Computed values

formula  functional  remark  0 K thermochemical threshold energy [eV]
ionizing collision of an electron with a free VOF₂ molecule producing VOF + F⁺ + 2e  ωB97M-V//ωB97X-D3(BJ)  not checked against measurements  22.88